Simulation summary

crystal & symmetry & system & method & result \\
\hline
Ru3Ir3Co & R3m, no. 160 & - & PBEsol+DMFT & largest lasting moment of a d shell in the paramagnet 0.593 μB; largest instantaneous moment of a d shell 1.584 μB; mass enhancement of the quasiparticles 1.376 \\
TaMnPt2 & P4/mmm & - & PBEsol+DMFT & largest lasting moment of a d shell in the paramagnet 2.105 μB; largest instantaneous moment of a d shell 2.751 μB \\
hcp Co & - & substitutional Ti, 4.17% Ti & PBEsol+DMFT & largest lasting moment of a d shell in the paramagnet 0.663 μB; largest instantaneous moment of a d shell 1.615 μB \\
NbMnRuGa & F-43m, no. 216 & - & PBEsol+DMFT & largest lasting moment of a d shell in the paramagnet 1.210 μB; largest instantaneous moment of a d shell 2.244 μB; mass enhancement of the quasiparticles 1.942 \\